HZO (Pc), complex formed by the oxygen vacancy and tungsten incorporated on the hafnium sublattice, polar orthorhombic phase, Hf and Zr in alternate (001) planes, charge +3, spin 1/2, on the O site with 2 Hf and 2 Zr at a mean 2.19 Å, about C1 symmetry, nucleus: Zr with 7 O at 2.03 to 2.32 Å, 3.4 Å from the atom with the most spin
functional: PBEsol on HSE06 geometries
remark: not checked against measurements; the sign means little, as η is near 1
quadrupole coupling eQVzz/h of ⁹¹Zr: 28.2 MHz

monoclinic zirconium dioxide (P2_1/c), complex formed by an oxygen self-interstitial and germanium incorporated on the zirconium sublattice, charge +1, spin 1/2, about C1 symmetry, nucleus: Zr with 8 O at 2.07 to 2.83 Å, 2.21 Å from the atom with the most spin
functional: r2SCAN on HSE06 geometries
quadrupole coupling eQVzz/h of ⁹¹Zr: 27.5 MHz
net spin on the atom (in its Voronoi cell): -0.002 electrons

ZrSiO4 (I41/amd), Al on Si's site next to P on Si's site, charge +1, spin 1/2, about Cs symmetry, nucleus: Zr with 8 O at 2.12 to 2.34 Å, 2.34 Å from the atom with the most spin
functional: PBEsol on HSE06 geometries
quadrupole coupling eQVzz/h of ⁹¹Zr: -13.0 MHz
net spin on the atom (in its Voronoi cell): -0.009 electrons

hafnia (Pca2_1), complex formed by zirconium incorporated on the hafnium sublattice and zirconium incorporated on the hafnium sublattice, charge -1, spin 1/2, about C1 symmetry, nucleus: Zr with 7 O at 2.08 to 2.40 Å, part of the defect, 3.23 Å from the atom with the most spin
functional: r2SCAN on HSE06 geometries
remark: not checked against measurements; the electron may be partly the host's own
quadrupole coupling eQVzz/h of ⁹¹Zr: -15.8 MHz

α-quartz silica (P3_221), complex formed by zirconium incorporated on the silicon sublattice and fluorine incorporated on the oxygen sublattice, charge 0, spin 1/2, about C1 symmetry, nucleus: Zr with 3 O at 1.92 to 1.95 Å and 1 F at 2.24 Å, part of the defect and with the most spin
functional: DD-PBE0 on HSE06 geometries
remark: not checked against measurements; this charge is never the stable one; the sign means little, as η is near 1
quadrupole coupling eQVzz/h of ⁹¹Zr: -43.4 MHz